Formula	Symmetry	Case	Theory	Volume [Å³ per atom]
monoclinic Pb5S6	No. 12	-	r2SCAN	27
rhombohedral Al8PAs5Sb2	No. 160	(11-20) in-plane biaxial strain of +0.5%	HSE06	24
RuFe3Cd4	P4/mmm	-	r2SCAN	17
Co5Al6	Immm	-	PET-OMat-S (machine-learned potential)	12
tetragonal Au4Cu3In	No. 139	uniaxial [100] strain of +0.8%	r2SCAN	16
monoclinic Hf2Zr2S5Te3	No. 6	-	rev-vdW-DF2	26
hexagonal Ta2IrAl3	No. 194	-	MACE-MPA-0 (machine-learned potential)	16
orthorhombic AlO	No. 44	-	r2SCAN	15
cubic RhPd7	No. 225	-	MACE-MPA-0 (machine-learned potential)	15
monoclinic Ti4Si2SnPb	No. 10	-	HSE06	19
Hf2TlC	P63/mmc	-	r2SCAN	18
cubic ZrRuMnAl	No. 216	uniaxial [001] strain of -1.6%	PET-OMat-S (machine-learned potential)	15
orthorhombic CH4N2O	No. 62	-	HSE06+D3	8
sigma-Ta2Al	P42/mnm	+1.2% biaxial strain in the (110) plane	PET-OMAD-S (machine-learned potential)	17
Sc2C	P-3m1	-2.25% biaxial strain in the (0001) plane	r2SCAN	17
orthorhombic AuCoCl3	No. 36	-	PET-OMat-S+D3(BJ) (machine-learned potential)	23